DFT results

AlH(CH3)Br adsorbed on Al-terminated Al3Ta(110) by rev-vdW-DF2 → C-H bond length within the adsorbate 1.10 Å, Al-H bond length within the adsorbate 1.81 Å
SiF3CH3* on Ir(111) by rev-vdW-DF2 → C-H bond length within the adsorbate 1.10 Å, C-Si bond length within the adsorbate 1.83 Å, longest Si-F bond length within the adsorbate 1.60 Å